Calculated properties

GAM run on Cr2GaN (R3m), (11-20) surface, 8.5 Å film (remark: doubtful: it includes the strain energy of another functional's geometry) finished: surface energy γ = 1.32 J/m2